Calculations on eta-Hf₃N₂ with PBEsol yield a resistivity ρ at 300 K of 35.8 uOhm cm.